With the Bethe-Salpeter equation (on r2SCAN's bands), we obtain for fergusonite YNbO4 (gap: G0W0) a binding energy of the lowest singlet exciton by the Bethe-Salpeter equation of 1.079 eV, a height of the first bright exciton above the lowest singlet of 415 meV, a separation of the lowest singlet from the first that isn't dark of 16 meV, a total oscillator strength of the first bright exciton of 0.43 per nm³, a best-polarised oscillator strength of the first bright exciton of 1.3 per nm³ and a height of the lowest singlet exciton above the lowest triplet of 179.8 meV. Calculations on Na2VO2N [C2/c] with the Bethe-Salpeter equation (on r2SCAN's bands) yield a binding energy of the lowest singlet exciton by the Bethe-Salpeter equation of 1.133 eV, a height of the first bright exciton above the lowest singlet of 2 meV, a separation of the lowest singlet from the first that isn't dark of 2 meV, a total oscillator strength of the first bright exciton of 3.18 per nm³, a best-polarised oscillator strength of the first bright exciton of 9.5 per nm³ and a height of the lowest singlet exciton above the lowest triplet of 125.4 meV. With the Bethe-Salpeter equation (on r2SCAN's bands), we obtain for Ba3N2O2(OH)4 [P-1] a binding energy of the lowest singlet exciton by the Bethe-Salpeter equation of 2.473 eV, a height of the first bright exciton above the lowest singlet of 1048 meV, a total oscillator strength of the first bright exciton of 0.25 per nm³, a best-polarised oscillator strength of the first bright exciton of 0.7 per nm³ and a splitting between the lowest singlet and triplet excitons of 746.8 meV. With the Bethe-Salpeter equation (on r2SCAN's bands), we obtain for ordered Sn0.5Ge0.5F2 [P2/c] a binding energy of the lowest singlet exciton by the Bethe-Salpeter equation of 0.795 eV, a height of the first bright exciton above the lowest singlet of 0.000 meV, a separation of the lowest singlet from the first that isn't dark of 0.000 meV, a total oscillator strength of the first bright exciton of 2.90 per nm³, a best-polarised oscillator strength of the first bright exciton of 8.7 per nm³ and a height of the lowest singlet exciton above the lowest triplet of 942.1 meV. Calculations on RbSb4O6Cl [P6/mmm] with the Bethe-Salpeter equation (on r2SCAN's bands) yield a binding energy of the lowest singlet exciton by the Bethe-Salpeter equation of 0.719 eV, a height of the first bright exciton above the lowest singlet of 195 meV, a separation of the lowest singlet from the first that isn't dark of 195 meV, a total oscillator strength of the first bright exciton of 4.83 per nm³, a best-polarised oscillator strength of the first bright exciton of 7.2 per nm³ and a height of the lowest singlet exciton above the lowest triplet of 589.7 meV. Calculations on Hg3TaOF5 [P1] with the Bethe-Salpeter equation (on r2SCAN's bands) yield a binding energy of the lowest singlet exciton by the Bethe-Salpeter equation of 0.628 eV, a height of the first bright exciton above the lowest singlet of 0.000 meV, a separation of the lowest singlet from the first that isn't dark of 0.000 meV, a total oscillator strength of the first bright exciton of 6.67 per nm³, a best-polarised oscillator strength of the first bright exciton of 20.0 per nm³ and a height of the lowest singlet exciton above the lowest triplet of 459.7 meV. With the Bethe-Salpeter equation (on r2SCAN's bands), we obtain for ZrGe2O6 [R3] a binding energy of the lowest singlet exciton by the Bethe-Salpeter equation of 0.964 eV, a height of the first bright exciton above the lowest singlet of 0.000 meV, a total oscillator strength of the first bright exciton of 0.35 per nm³ and a height of the lowest singlet exciton above the lowest triplet of 152.7 meV. Calculations on layered perovskite Rb2MgF4 with the Bethe-Salpeter equation (on r2SCAN's bands) yield a binding energy of the lowest singlet exciton by the Bethe-Salpeter equation of 1.595 eV, a height of the first bright exciton above the lowest singlet of 0.000 meV, a separation of the lowest singlet from the first that isn't dark of 0.000 meV, a total oscillator strength of the first bright exciton of 4.43 per nm³, a best-polarised oscillator strength of the first bright exciton of 6.6 per nm³ and a height of the lowest singlet exciton above the lowest triplet of 221.7 meV. With the Bethe-Salpeter equation (on r2SCAN's bands), we obtain for CsB3O5 [P212121] (gap: G0W0) a binding energy of the lowest singlet exciton by the Bethe-Salpeter equation of 1.038 eV and a separation of the lowest singlet from the first that isn't dark of 0.000 meV. With the Bethe-Salpeter equation (on r2SCAN's bands), we obtain for Ti2O3F2 [Cm] a binding energy of the lowest singlet exciton by the Bethe-Salpeter equation of 0.729 eV and a height of the lowest singlet exciton above the lowest triplet of 381.6 meV. With the Bethe-Salpeter equation (on r2SCAN's bands), we obtain for K2HfSe3 [P-31m] (gap: G0W0) a binding energy of the lowest singlet exciton by the Bethe-Salpeter equation of 0.424 eV, a separation of the first bright exciton from the lowest singlet of 0.000 meV, a separation of the lowest singlet from the first that isn't dark of 0.000 meV, a total oscillator strength of the first bright exciton of 2.01 per nm³, a best-polarised oscillator strength of the first bright exciton of 3.0 per nm³ and a height of the lowest singlet exciton above the lowest triplet of 76.6 meV. Calculations on K2MgCl4 [I4/mmm] (gap: G0W0) with the Bethe-Salpeter equation (on r2SCAN's bands) yield a binding energy of the lowest singlet exciton by the Bethe-Salpeter equation of 1.118 eV, a height of the first bright exciton above the lowest singlet of 0.000 meV, a separation of the lowest singlet from the first that isn't dark of 0.000 meV, a total oscillator strength of the first bright exciton of 5.82 per nm³, a best-polarised oscillator strength of the first bright exciton of 8.7 per nm³ and a height of the lowest singlet exciton above the lowest triplet of 181.9 meV. Calculations on NaNbO3 [R3c] with the Bethe-Salpeter equation (on r2SCAN's bands) yield a binding energy of the lowest singlet exciton by the Bethe-Salpeter equation of 0.661 eV and a height of the lowest singlet exciton above the lowest triplet of 154.8 meV. With the Bethe-Salpeter equation (on r2SCAN's bands), we obtain for As2SO6 [C2] a binding energy of the lowest singlet exciton by the Bethe-Salpeter equation of 1.025 eV, a height of the first bright exciton above the lowest singlet of 0.000 meV, a separation of the lowest singlet from the first that isn't dark of 0.000 meV, a total oscillator strength of the first bright exciton of 2.67 per nm³, a best-polarised oscillator strength of the first bright exciton of 8.0 per nm³ and a height of the lowest singlet exciton above the lowest triplet of 814.5 meV. Calculations on CdSeO3 [R-3] with the Bethe-Salpeter equation (on r2SCAN's bands) yield a binding energy of the lowest singlet exciton by the Bethe-Salpeter equation of 0.544 eV, a height of the first bright exciton above the lowest singlet of 0.000 meV, a total oscillator strength of the first bright exciton of 1.14 per nm³ and a height of the lowest singlet exciton above the lowest triplet of 310.6 meV. Calculations on NaSH [R3m] (gap: HSE06) with the Bethe-Salpeter equation (on r2SCAN's bands) yield a binding energy of the lowest singlet exciton by the Bethe-Salpeter equation of 0.579 eV, a height of the first bright exciton above the lowest singlet of 0.000 meV, a separation of the lowest singlet from the first that isn't dark of 0.000 meV, a total oscillator strength of the first bright exciton of 2.95 per nm³ and a best-polarised oscillator strength of the first bright exciton of 4.4 per nm³. Calculations on CsNaSe [P4/nmm] with the Bethe-Salpeter equation (on r2SCAN's bands) yield a binding energy of the lowest singlet exciton by the Bethe-Salpeter equation of 0.306 eV, a height of the first bright exciton above the lowest singlet of 0.000 meV, a total oscillator strength of the first bright exciton of 1.29 per nm³ and a best-polarised oscillator strength of the first bright exciton of 1.9 per nm³. Calculations on Ba3I2F4 [I4/mmm] with the Bethe-Salpeter equation (on r2SCAN's bands) yield a binding energy of the lowest singlet exciton by the Bethe-Salpeter equation of 0.665 eV, a height of the first bright exciton above the lowest singlet of 199 meV and a height of the lowest singlet exciton above the lowest triplet of 135.1 meV. With the Bethe-Salpeter equation (on r2SCAN's bands), we obtain for AlPO4 [Cmcm] a binding energy of the lowest singlet exciton by the Bethe-Salpeter equation of 0.693 eV, a height of the first bright exciton above the lowest singlet of 0.000 meV, a total oscillator strength of the first bright exciton of 0.23 per nm³, a best-polarised oscillator strength of the first bright exciton of 0.7 per nm³ and a height of the lowest singlet exciton above the lowest triplet of 146.8 meV. With the Bethe-Salpeter equation (on r2SCAN's bands), we obtain for AlO(OH) [Pmn21] (gap: G0W0) a binding energy of the lowest singlet exciton by the Bethe-Salpeter equation of 0.541 eV, a height of the first bright exciton above the lowest singlet of 0.000 meV, a total oscillator strength of the first bright exciton of 1.82 per nm³, a best-polarised oscillator strength of the first bright exciton of 5.5 per nm³ and a height of the lowest singlet exciton above the lowest triplet of 85.9 meV. Calculations on CsS2O3 [C2] (gap: G0W0) with the Bethe-Salpeter equation (on r2SCAN's bands) yield a binding energy of the lowest singlet exciton by the Bethe-Salpeter equation of 2.681 eV, a height of the first bright exciton above the lowest singlet of 1190 meV, a separation of the lowest singlet from the first that isn't dark of 306 meV, a total oscillator strength of the first bright exciton of 0.88 per nm³, a best-polarised oscillator strength of the first bright exciton of 2.6 per nm³ and a height of the lowest singlet exciton above the lowest triplet of 606.3 meV. Calculations on SrBr2 [P-3m1] with the Bethe-Salpeter equation (on r2SCAN's bands) yield a binding energy of the lowest singlet exciton by the Bethe-Salpeter equation of 0.730 eV, a height of the first bright exciton above the lowest singlet of 0.000 meV, a total oscillator strength of the first bright exciton of 1.17 per nm³ and a height of the lowest singlet exciton above the lowest triplet of 95.4 meV. With the Bethe-Salpeter equation (on r2SCAN's bands), we obtain for CaBr2 [R-3m] a binding energy of the lowest singlet exciton by the Bethe-Salpeter equation of 1.094 eV, a height of the first bright exciton above the lowest singlet of 0.000 meV and a total oscillator strength of the first bright exciton of 1.14 per nm³. With the Bethe-Salpeter equation (on r2SCAN's bands), we obtain for Cs3As5O9 [P31m] a binding energy of the lowest singlet exciton by the Bethe-Salpeter equation of 1.038 eV, a height of the first bright exciton above the lowest singlet of 43 meV, a separation of the lowest singlet from the first that isn't dark of 43 meV, a total oscillator strength of the first bright exciton of 2.47 per nm³, a best-polarised oscillator strength of the first bright exciton of 3.7 per nm³ and a height of the lowest singlet exciton above the lowest triplet of 664.5 meV.